At the PBEsol level, Be substituting for Co in C15 NbCo2 (Fd-3m) (1 in 16) shows an energy of substitution of -0.48 eV. According to PBEsol, a substitutional Cd impurity at the Cu site in Al2CuO4 (#141) (1 in 4) has an energy of substitution of -1.14 eV. According to SevenNet-l3i5 (machine-learned potential), a substitutional Ga impurity at the Pt site in Pd3Pt (#187) (1 in 9) has an energy of substitution of -1.84 eV. According to HSE06, a substitutional P impurity at the Ge site (next to 3 Si and 1 Sn) in Ge2Si5Sn (#6) (1 in 8) (remark: doubtful: it includes the strain energy of another functional's geometry) has an energy of substitution of 0.49 eV. At the PBEsol level, a substitutional Si impurity at the O site (site 3 of 4) in GeO4Sr2 (#14) (1 in 16) shows an energy of substitution of 6.74 eV. At the PET-OMat-S (machine-learned potential) level, a substitutional P impurity at the Te site in IrSc6Te2 (#157) (1 in 12) shows an energy of substitution of -0.38 eV. According to HSE06, a substitutional Hf impurity at the Zr site in InMgRhZr (#216) (1 in 16) has an energy of substitution of 0.28 eV. At the HSE06 level, a substitutional Ga impurity at the Si site (site 3 of 5) in CoNi3Si7V (#38) (1 in 14) shows an energy of substitution of 0.10 eV. According to vdW-DF-C09, Lu substituting for Mo in MoIr3 (P63/mmc) (1 in 6) (remark: doubtful: it includes the strain energy of another functional's geometry) has an energy of substitution of -1.01 eV. According to r2SCAN, Mn substituting for Fe in WFePd6 (P4/mmm) (1 in 4) has an energy of substitution of -1.38 eV. At the BEEF-vdW level, As substituting for Pd in MnP-type PdSi (Pnma) (1 in 16) (remark: doubtful: it includes the strain energy of another functional's geometry) shows an energy of substitution of 2.85 eV. According to r2SCAN, As substituting for Si (site 2 of 3) in V3CoNi2Si3 (P3m1) (1 in 12) (remark: doubtful: the cells may be in different spin or electronic states, so their differences needn't come from the stated change) has an energy of substitution of -0.71 eV.